Computed values

- In4Si2O8(OH)F3 (space group Pc): r2SCAN meta-GGA STH level depth 2.23 eV, E_ST(h⁺) 0.876 eV
- Mg₃TeO₆ (space group R3̄, rhombohedral): r2SCAN meta-GGA STH level depth 2.18 eV, E_ST(h⁺) 0.80 eV, depth of the self-trapped hole level on O 2.18 eV
- Ba₃GeO₅ (space group I4/mcm, tetragonal): r2SCAN meta-GGA STH level depth 1.36 eV, E_ST(h⁺) 0.57 eV
- Ta₁₂MoO₃₃ (space group C2, monoclinic): r2SCAN meta-GGA STH level depth 2.06 eV, E_ST(h⁺) 0.76 eV